NiCo4VS8 (R3m, no. 160) by r2SCAN -> rms vibrational amplitude of nickel in the c direction at 298 K 0.074 Å, rms displacement of Ni perpendicular to c at 298 K 0.069 Å, rms vibrational amplitude of cobalt in the c direction at 298 K 0.066 Å, rms displacement of Co perpendicular to c at 298 K 0.066 Å, rms vibrational amplitude of vanadium in the c direction at 298 K 0.063 Å, rms displacement of V perpendicular to c at 298 K 0.067 Å
SrCu(OH)4·H2O (P2/c, no. 13) by r2SCAN -> Sr a-axis RMS displacement at 298 K 0.120 Å, rms displacement of Sr along the b axis at 298 K 0.098 Å, rms vibrational amplitude of strontium in the c direction at 298 K 0.098 Å, Cu a-axis RMS displacement at 298 K 0.104 Å, rms displacement of Cu along the b axis at 298 K 0.092 Å, rms vibrational amplitude of copper in the c direction at 298 K 0.112 Å
BiP3O9 (P21/c, no. 14) by r2SCAN -> Bi a-axis RMS displacement at 298 K 0.085 Å, rms displacement of Bi along the b axis at 298 K 0.089 Å, rms vibrational amplitude of bismuth in the c direction at 298 K 0.081 Å, P a-axis RMS displacement at 298 K 0.093 Å, rms displacement of P along the b axis at 298 K 0.083 Å, rms vibrational amplitude of phosphorus in the c direction at 298 K 0.082 Å
dehydroxylated pyrophyllite (Al2Si4O11) (P-1, no. 2) by r²SCAN+rVV10 -> O a-axis RMS displacement at 298 K 0.099 Å, rms displacement of O along the b axis at 298 K 0.097 Å, rms vibrational amplitude of oxygen in the c direction at 298 K 0.102 Å
Tl2BeF4 (Pnma, no. 62) by r2SCAN -> F a-axis RMS displacement at 298 K 0.200 Å, rms displacement of F along the b axis at 298 K 0.205 Å, rms vibrational amplitude of fluorine in the c direction at 298 K 0.220 Å
hexagonal K2SiF6 by r2SCAN -> rms vibrational amplitude of potassium in the c direction at 298 K 0.144 Å, rms displacement of K perpendicular to c at 298 K 0.131 Å, rms vibrational amplitude of silicon in the c direction at 298 K 0.112 Å, rms displacement of Si perpendicular to c at 298 K 0.106 Å, rms vibrational amplitude of fluorine in the c direction at 298 K 0.146 Å, rms displacement of F perpendicular to c at 298 K 0.139 Å
In3GaN4 (Cm, no. 8) by r2SCAN -> In a-axis RMS displacement at 298 K 0.071 Å, rms displacement of In along the b axis at 298 K 0.070 Å, rms vibrational amplitude of indium in the c direction at 298 K 0.070 Å, Ga a-axis RMS displacement at 298 K 0.066 Å, rms displacement of Ga along the b axis at 298 K 0.069 Å, rms vibrational amplitude of gallium in the c direction at 298 K 0.066 Å
Lu2Ge2O7 (P41212) by r2SCAN -> rms vibrational amplitude of lutetium in the c direction at 298 K 0.064 Å, rms displacement of Lu perpendicular to c at 298 K 0.064 Å, rms vibrational amplitude of germanium in the c direction at 298 K 0.068 Å, rms displacement of Ge perpendicular to c at 298 K 0.060 Å, rms vibrational amplitude of oxygen in the c direction at 298 K 0.086 Å, rms displacement of O perpendicular to c at 298 K 0.088 Å
Cu2GeO3 (Cc) by r2SCAN -> Cu a-axis RMS displacement at 298 K 0.139 Å, rms displacement of Cu along the b axis at 298 K 0.146 Å, rms vibrational amplitude of copper in the c direction at 298 K 0.136 Å, Ge a-axis RMS displacement at 298 K 0.099 Å, rms displacement of Ge along the b axis at 298 K 0.101 Å, rms vibrational amplitude of germanium in the c direction at 298 K 0.085 Å
Cs3NaMo2O8 (P-3m1) by r2SCAN -> rms vibrational amplitude of oxygen in the c direction at 298 K 0.187 Å, rms displacement of O perpendicular to c at 298 K 0.191 Å
Gd3AlVS7 (P63, no. 173) by r2SCAN -> rms vibrational amplitude of gadolinium in the c direction at 298 K 0.089 Å, rms displacement of Gd perpendicular to c at 298 K 0.089 Å, rms vibrational amplitude of aluminum in the c direction at 298 K 0.076 Å, rms displacement of Al perpendicular to c at 298 K 0.092 Å, rms vibrational amplitude of vanadium in the c direction at 298 K 0.079 Å, rms displacement of V perpendicular to c at 298 K 0.079 Å
Ba2GaSbO (P21/m, no. 11) by r²SCAN+rVV10 -> Ba a-axis RMS displacement at 298 K 0.117 Å, rms displacement of Ba along the b axis at 298 K 0.100 Å, rms vibrational amplitude of barium in the c direction at 298 K 0.109 Å, Ga a-axis RMS displacement at 298 K 0.114 Å, rms displacement of Ga along the b axis at 298 K 0.109 Å, rms vibrational amplitude of gallium in the c direction at 298 K 0.110 Å
MnInCrS4 (Imma, no. 74) by r2SCAN -> Cr a-axis RMS displacement at 298 K 0.078 Å, rms displacement of Cr along the b axis at 298 K 0.082 Å, rms vibrational amplitude of chromium in the c direction at 298 K 0.079 Å, S a-axis RMS displacement at 298 K 0.087 Å, rms displacement of S along the b axis at 298 K 0.089 Å, rms vibrational amplitude of sulfur in the c direction at 298 K 0.087 Å
MgCd2S3 (Imm2) by r2SCAN -> Mg a-axis RMS displacement at 298 K 0.116 Å, rms displacement of Mg along the b axis at 298 K 0.116 Å, rms vibrational amplitude of magnesium in the c direction at 298 K 0.118 Å, Cd a-axis RMS displacement at 298 K 0.126 Å, rms displacement of Cd along the b axis at 298 K 0.128 Å, rms vibrational amplitude of cadmium in the c direction at 298 K 0.128 Å
BaYAgTe3 (Cmcm) by r²SCAN+rVV10 -> Ag a-axis RMS displacement at 298 K 0.144 Å, rms displacement of Ag along the b axis at 298 K 0.137 Å, rms vibrational amplitude of silver in the c direction at 298 K 0.135 Å, Ba a-axis RMS displacement at 298 K 0.101 Å, rms displacement of Ba along the b axis at 298 K 0.122 Å, rms vibrational amplitude of barium in the c direction at 298 K 0.141 Å
Ga2S3 (Imm2, no. 44) by r2SCAN -> Ga a-axis RMS displacement at 298 K 0.096 Å, rms displacement of Ga along the b axis at 298 K 0.100 Å, rms vibrational amplitude of gallium in the c direction at 298 K 0.102 Å, S a-axis RMS displacement at 298 K 0.108 Å, rms displacement of S along the b axis at 298 K 0.102 Å, rms vibrational amplitude of sulfur in the c direction at 298 K 0.098 Å
MgSiAsP (Cc) by r2SCAN -> Mg a-axis RMS displacement at 298 K 0.105 Å, rms displacement of Mg along the b axis at 298 K 0.104 Å, rms vibrational amplitude of magnesium in the c direction at 298 K 0.118 Å, Si a-axis RMS displacement at 298 K 0.087 Å, rms displacement of Si along the b axis at 298 K 0.086 Å, rms vibrational amplitude of silicon in the c direction at 298 K 0.085 Å
LaOTeSe2 (P4/nmm) by r2SCAN -> rms vibrational amplitude of lanthanum in the c direction at 298 K 0.103 Å, rms displacement of La perpendicular to c at 298 K 0.077 Å, rms vibrational amplitude of oxygen in the c direction at 298 K 0.107 Å, rms displacement of O perpendicular to c at 298 K 0.083 Å, rms vibrational amplitude of tellurium in the c direction at 298 K 0.100 Å, rms displacement of Te perpendicular to c at 298 K 0.099 Å
Sc2GeO5 (C2/c, no. 15) by r2SCAN -> Sc a-axis RMS displacement at 298 K 0.064 Å, rms displacement of Sc along the b axis at 298 K 0.066 Å, rms vibrational amplitude of scandium in the c direction at 298 K 0.065 Å, Ge a-axis RMS displacement at 298 K 0.060 Å, rms displacement of Ge along the b axis at 298 K 0.062 Å, rms vibrational amplitude of germanium in the c direction at 298 K 0.064 Å
KCo(HCO2)3 (C2/c, no. 15) by r²SCAN+U -> H a-axis RMS displacement at 298 K 0.259 Å, rms displacement of H along the b axis at 298 K 0.201 Å, rms vibrational amplitude of hydrogen in the c direction at 298 K 0.245 Å, C a-axis RMS displacement at 298 K 0.134 Å, rms displacement of C along the b axis at 298 K 0.122 Å, rms vibrational amplitude of carbon in the c direction at 298 K 0.129 Å
CsAu3S2 (P-3m1) by r²SCAN+rVV10 -> rms vibrational amplitude of cesium in the c direction at 298 K 0.184 Å, rms displacement of Cs perpendicular to c at 298 K 0.183 Å, rms vibrational amplitude of gold in the c direction at 298 K 0.175 Å, rms displacement of Au perpendicular to c at 298 K 0.169 Å, rms vibrational amplitude of sulfur in the c direction at 298 K 0.172 Å, rms displacement of S perpendicular to c at 298 K 0.180 Å
Ca5Pt2 (C2/c, no. 15) by r2SCAN -> Ca a-axis RMS displacement at 298 K 0.121 Å, rms displacement of Ca along the b axis at 298 K 0.124 Å, rms vibrational amplitude of calcium in the c direction at 298 K 0.119 Å, Pt a-axis RMS displacement at 298 K 0.127 Å, rms displacement of Pt along the b axis at 298 K 0.121 Å, rms vibrational amplitude of platinum in the c direction at 298 K 0.101 Å
Y2As4O9 (P-1) by r2SCAN -> O a-axis RMS displacement at 298 K 0.127 Å, rms displacement of O along the b axis at 298 K 0.097 Å, rms vibrational amplitude of oxygen in the c direction at 298 K 0.141 Å
CsSmZnTe3 (Cmcm, no. 63) by r²SCAN+rVV10 -> Zn a-axis RMS displacement at 298 K 0.134 Å, rms displacement of Zn along the b axis at 298 K 0.150 Å, rms vibrational amplitude of zinc in the c direction at 298 K 0.121 Å, Te a-axis RMS displacement at 298 K 0.112 Å, rms displacement of Te along the b axis at 298 K 0.125 Å, rms vibrational amplitude of tellurium in the c direction at 298 K 0.117 Å
Mg14CoVO16 (Pmmm, no. 47) by r²SCAN+U -> V a-axis RMS displacement at 298 K 0.052 Å, rms displacement of V along the b axis at 298 K 0.054 Å, rms vibrational amplitude of vanadium in the c direction at 298 K 0.054 Å, O a-axis RMS displacement at 298 K 0.063 Å, rms displacement of O along the b axis at 298 K 0.063 Å, rms vibrational amplitude of oxygen in the c direction at 298 K 0.063 Å
NASICON-type LiTi2(PO4)3 by r2SCAN -> rms vibrational amplitude of lithium in the c direction at 298 K 0.133 Å, rms displacement of Li perpendicular to c at 298 K 0.327 Å, rms vibrational amplitude of titanium in the c direction at 298 K 0.068 Å, rms displacement of Ti perpendicular to c at 298 K 0.069 Å, rms vibrational amplitude of phosphorus in the c direction at 298 K 0.077 Å, rms displacement of P perpendicular to c at 298 K 0.065 Å
La4N2Te3 (C2/m, no. 12) by r²SCAN+rVV10 -> Te a-axis RMS displacement at 298 K 0.109 Å, rms displacement of Te along the b axis at 298 K 0.099 Å, rms vibrational amplitude of tellurium in the c direction at 298 K 0.128 Å
BaSbO2Cl (Cmcm, no. 63) by r2SCAN -> O a-axis RMS displacement at 298 K 0.095 Å, rms displacement of O along the b axis at 298 K 0.126 Å, rms vibrational amplitude of oxygen in the c direction at 298 K 0.093 Å, Cl a-axis RMS displacement at 298 K 0.135 Å, rms displacement of Cl along the b axis at 298 K 0.140 Å, rms vibrational amplitude of chlorine in the c direction at 298 K 0.110 Å
Cd2As3I (C2/c, no. 15) by r²SCAN+rVV10 -> Cd a-axis RMS displacement at 298 K 0.131 Å, rms displacement of Cd along the b axis at 298 K 0.132 Å, rms vibrational amplitude of cadmium in the c direction at 298 K 0.140 Å, As a-axis RMS displacement at 298 K 0.106 Å, rms displacement of As along the b axis at 298 K 0.101 Å, rms vibrational amplitude of arsenic in the c direction at 298 K 0.099 Å
Sr2Ni(SeO3)3 (P-1, no. 2) by r²SCAN+U -> Sr a-axis RMS displacement at 298 K 0.107 Å, rms displacement of Sr along the b axis at 298 K 0.103 Å, rms vibrational amplitude of strontium in the c direction at 298 K 0.094 Å, Ni a-axis RMS displacement at 298 K 0.088 Å, rms displacement of Ni along the b axis at 298 K 0.094 Å, rms vibrational amplitude of nickel in the c direction at 298 K 0.090 Å
ZrNb2C2 (Immm, no. 71) by r2SCAN -> C a-axis RMS displacement at 298 K 0.059 Å, rms displacement of C along the b axis at 298 K 0.059 Å, rms vibrational amplitude of carbon in the c direction at 298 K 0.063 Å
La2B4O9 (P-1, no. 2) by r2SCAN -> La a-axis RMS displacement at 298 K 0.065 Å, rms displacement of La along the b axis at 298 K 0.064 Å, rms vibrational amplitude of lanthanum in the c direction at 298 K 0.062 Å, B a-axis RMS displacement at 298 K 0.064 Å, rms displacement of B along the b axis at 298 K 0.067 Å, rms vibrational amplitude of boron in the c direction at 298 K 0.066 Å